First-principles data

Sr2Au3Ge5 (Ibam) / r²SCAN / states at the Fermi level per eV per atom of its element (Sr 4d) 0.21 / states at the Fermi level per eV per atom of its element (Au 5d) 0.10 / states at the Fermi level per eV per atom of its element (Ge 4s) 0.052 / states at the Fermi level per eV per atom of its element (Ge 4p) 0.34
Y2AlSiC (P21/m) / r²SCAN / states at the Fermi level per eV per atom of its element (Y 4d) 0.53 / states at the Fermi level per eV per atom of its element (Al 3p) 0.26 / states at the Fermi level per eV per atom of its element (Si 3p) 0.16 / states at the Fermi level per eV per atom of its element (C 2p) 0.10
LaAu2Sn2 (P21/m) / r²SCAN / states at the Fermi level per eV per atom of its element (La 5d) 0.57 / states at the Fermi level per eV per atom of its element (La 4f) 0.13 / states at the Fermi level per eV per atom of its element (Au 5d) 0.091 / states at the Fermi level per eV per atom of its element (Sn 5s) 0.040 / states at the Fermi level per eV per atom of its element (Sn 5p) 0.36
Ni3TiTe4 (P-43m) / r²SCAN / states at the Fermi level per eV per atom of its element (Ni 3d) 1.02 / states at the Fermi level per eV per atom of its element (Ti 3d) 0.70 / states at the Fermi level per eV per atom of its element (Te 5s) 0.010 / states at the Fermi level per eV per atom of its element (Te 5p) 0.56